N substituting for O, with H added, near the a-Al₂O₃/a-InGaZnO₄ interface, 0.2 Å into the amorphous InGaZnO4 from interface 1 by HISS (remark: one site in one model; includes a wider rearrangement of the stack; the passivant doesn't stay bonded at the defect; not checked against measurements) -> detachment energy of hydrogen as a free atom, with the charge state staying at +3 3.69 eV
a single Pt adatom at a close-packed step of Al(100) by r2SCAN+rVV10 -> d_NN(Al) at the step foot 2.40 Å, magnitude of the Hirshfeld-partitioned spin moment at the step foot 0.00 Bohr magnetons